formula & space group & system & theory & remark & result \\
\hline
β-SiB$_{3}$ & - & N on the Si site, Wyckoff 8i, x = 0.23, y = 0.25, z = 0.56, growth conditions giving the defect its lowest formation energy & r2SCAN with HSE06 band edges & further charges may be stable & ΔE$_{f}$(q = +1) with the Fermi energy at the VBM 3.97 eV; ΔE$_{f}$(q = 0) with the Fermi energy at the VBM 3.47 eV; ΔE$_{f}$(q = -1) with the Fermi energy at the VBM 4.71 eV \\
monoclinic Cu2 Mg1 S1 Se3 Si1 & Cm, #8 & vacancy on the Se sublattice, position 2a, x/a = 0.64, y/b = 0, z/c = 0.23 & HSE06 & - & transition level (2+/0) above E$_{v}$ 0.51 eV; transition level (2+/0) below E$_{c}$ 1.71 eV; acceptor level (0/−) above E$_{v}$ 1.78 eV; acceptor level (0/−) below E$_{c}$ 0.44 eV; double acceptor level (−/2−) above E$_{v}$ 1.97 eV; double acceptor level (−/2−) below E$_{c}$ 0.25 eV \\
rhombohedral Ge5 Rh9 Y4 & R-3m, #166 & (10-14) surface plane, outermost layer Y, subsurface Ge & r2SCAN & - & vacuum work function 4.1 eV \\
HgCdSe2 & Pmn21 & (010) surface, ending in HgSe over HgSe and, on the other side, ending in CdSe over CdSe & r2SCAN+rVV10 & - & γ$_{avg}$ 0.34 J m⁻²; average isotropic surface stress (positive = tensile) 0.3 N/m \\
CuCdGaS3 & Cm & Cu on Cd's site & r2SCAN with HSE06 band edges & - & acceptor level (0/−) above E$_{v}$ 0.63 eV; acceptor level (0/−) below E$_{c}$ 0.79 eV \\
ceria (CeO2) & Fm-3m & Sc on Ce's site next to a vacancy of O & r2SCAN & - & lowest obtained energy ΔE$_{min}$ at 4.51 Å defect spacing and charge +1, measured from the closest-pair configuration 0.57 eV \\
orthorhombic Ca1 Sn1 Sr1 & Pnma, #62 & N on the Sn site, at the defect's most favorable μ limit & r2SCAN with HSE06 band edges & - & ΔE$_{f}$(q = +1) with the Fermi energy at the VBM 1.85 eV; ΔE$_{f}$(q = 0) with the Fermi energy at the VBM 2.25 eV; ΔE$_{f}$(q = -1) with the Fermi energy at the VBM 3.03 eV; ΔE$_{f}$(q = -2) with the Fermi energy at the VBM 3.85 eV; ΔE$_{f}$(q = -3) with the Fermi energy at the VBM 4.92 eV \\
HfO2 & Pca21 & Si on Hf's site next to a vacancy of Hf & r2SCAN & the host may rearrange around Si_Hf–v_Hf(0) & metastable acceptor level (0/−) above E$_{v}$ 0.88 eV \\
tetragonal ordered Sn$_{0.75}$Ge$_{0.25}$ & P-4m2, #115 & (100) surface plane, outermost layer a half layer of SnGe, subsurface 2 Sn & r2SCAN & - & surface energy σ 0.8 J m⁻² \\
orthorhombic ZnSiN$_{2}$ & Pna2$_{1}$, #33 & Al on the Si site, at the defect's most favorable μ limit & r2SCAN with HSE06 band edges & further charges may be stable & ΔE$_{f}$(q = +1) with the Fermi energy at the VBM 3.05 eV; ΔE$_{f}$(q = 0) with the Fermi energy at the VBM 2.74 eV; ΔE$_{f}$(q = -1) with the Fermi energy at the VBM 3.42 eV \\
monoclinic F7 Sr1 Ta1 & P2$_{1}$/m, #11 & Li on the Sr site & r2SCAN with HSE06 band edges & further charges may be stable & acceptor level (0/−) above E$_{v}$ 2.69 eV; acceptor level (0/−) below E$_{c}$ 5.16 eV \\
zinc-blende Si$_{0.5}$Ge$_{0.5}$ & F-43m, #216 & Ga on the Si site neighboring P on the Si site, ordered alloy & HSE06 & Ga_Si–P_Si(0) can rearrange into a lower defect; P_Si(+1) can rearrange into a lower defect & binding energy E$_{b}$ for Fermi energy at the valence band edge (energy released on pairing) 0.30 eV; binding energy E$_{b}$ for Fermi energy at mid-gap (energy released on pairing) 0.30 eV; binding energy E$_{b}$ for Fermi energy at the conduction band edge (energy released on pairing) 0.30 eV; binding energy E$_{b}$ for neutral pair from neutral constituents (energy released on pairing) 1.40 eV \\
tetragonal Ag2 Be1 S4 Sn1 & I-4, #82 & Sr on the Ag site, position 2a, x/a = 0, y/b = 0, z/c = 0 & HSE06 & further charges may be stable & transition level (+/−) above E$_{v}$ 1.97 eV; transition level (+/−) below E$_{c}$ 0.11 eV \\
trigonal Bi2 Mg4 O9 & P-3c1, #165 & Li on the Mg site, 4d position, fractional coordinates 1/3, 2/3, 0.31 & r2SCAN with HSE06 band edges & - & ZPL of the conduction-band-to-defect transition (initial charge state 0) 1.76 eV; d$_{FC}$ (electron capture, initial charge state 0) 0.86 eV; average phonon energy for electron capture in charge state 0 52 meV; lower-bound Huang-Rhys factor for capture of an electron by the defect with charge 0 16.5; classical electron capture barrier for charge state 0 0.24 eV; peak photon energy emitted if electron capture by the 0 charge state is radiative 0.90 eV \\
orthorhombic Ca1 Co1 F7 Sr1 & Pnma, #62 & (100) surface plane, outermost layer F, subsurface CaF$_{4}$ & r2SCAN+U & - & surface energy σ 0.6 J m⁻² \\
BaCo2Ge2 & I4/mmm & neutral Ge vacancy, Ge-rich & r2SCAN & - & formation energy E$_{f}$ 2.5 eV \\